DFT results

We ran r2SCAN on Ca at the Mg position in tetragonal MgRhY2 (P4/mmm, No. 123) (1 in 8) and found that its N(E) within ~0.4 eV of EF is 0.722 states/eV per atom.